GePdPtSi (space group No. 7) ((2,2) superlattice) was studied in DFT-PBE, where its mean separation ⟨d⟩ between silicon and its 8 closest neighbors equals 2.627 Å and its mean separation ⟨d⟩ between germanium and its 8 closest neighbors equals 2.712 Å.